| Formula | Space group | Case | Method | Remark | Result |
|---|---|---|---|---|---|
| Ir$_5$Hf$_3$B$_2$ | P4/mbm | palladium atom occupying an iridium lattice site (PdIr) (12-fold site), 5% Pd | v2-sregTM | - | density of electronic states g(E) within roughly 0.4 eV on either side of the Fermi level 0.342 states/eV per atom |
| ordered GaTe$_{0.375}$Se$_{0.625}$ | - | sheet | LDA+SOC | doubtful | electron affinity (EA) 4.46 eV |
| CuPt$_5$Mg$_4$ | P4/mmm | neutral boron at an interstitial site ($\mathrm{B_{i}}$), 40-atom cell, from the pure elements | SOGGA | doubtful: it includes the strain energy of another functional's geometry | E$_f$ 0.75 eV |
| USb | Fm$\bar{3}$m | (110) slab, 8.6 Å film | r²SCAN | - | workfunction 3.55 eV |
| YAsS | Pnma | (010) slab, 5.7 Å film | HISS | - | calculated energy band gap 0.00 eV |
| ordered Sr$_{0.5}$Ca$_{0.5}$AgAs | P$\bar{3}$m1 | neutral arsenic on the silver site (AsAg), 24-atom cell | HISS | - | calculated width of the largest electronic gap close to E$_F$ 0.548 eV; calculated energy separation between the highest filled and lowest empty states 0.548 eV |
| VZrSe$_4$ | P2$_1$ | (100) slab, 11.1 Å film | r²SCAN | - | net spin moment 0.18 μB per atom |
| ordered Hf$_{0.5}$Ti$_{1.5}$CN | R3m | (11$\bar{2}$0) slab, 4.6 Å film | PBEsol | - | density of electronic states g(E) within roughly 0.2 eV on either side of the Fermi level 0.432 states/eV per atom |
| Al$_6$NiFe$_5$ | Cmmm | - | PBEsol+SOC | - | net spin moment 0.20 μB per atom |
| Ti2Ga5 | P4/mbm | (100) surface, 9.0 Å film | r²SCAN | - | surface energy per unit area 1.61 J/m² |
| MnV$_2$Br$_6$ | C2/m | sheet, 2 layers | HSE06 | not the ground state | conduction-band effective mass 0.92 m_0 |
| Pt$_3$Ru$_5$ | Cmm2 | - | r2SCAN+D3(BJ)-ATM | - | density of electronic states g(E) within roughly 0.4 eV on either side of the Fermi level 1.161 states/eV per atom |